First-principles data

In2O2Te (I4/mmm) by MACE-MPA-0 (machine-learned potential) → min. optical phonon freq. at Γ (imag. as negative) -50.93 cm-1